Simulation summary

sodium tantalum niobium oxide Na2TaNbO6 in P4/mmm
functional: PBE0@PBE
calculated band gap: 4.31 eV

strontium zirconium titanium oxide Sr2ZrTiO6 in Pmm2
functional: HSE
calculated smallest direct gap: 3.983 eV

Ca2ZrTiO4S2 in I4mm
functional: MACE-MPA-0 (machine-learned potential)
volume: 16.9 Å³/atom

Pb3Hf2TiO9 in P4/mmm
functional: r²SCAN
energy of formation: -2.73 eV/atom